Simulation summary

Q: What does r²SCAN+rVV10 give for one H2O molecule on free-standing graphene with a four-atom hole (one C and its three neighbours) (permeation TS)?
A: The harmonic wavenumber of the guest with the sheet held still (7th highest mode) is 401 cm-1, the harmonic wavenumber of the guest with the sheet held still (8th highest mode) is 213 cm-1 and the imaginary wavenumber along the path with the sheet held still is 250 cm-1.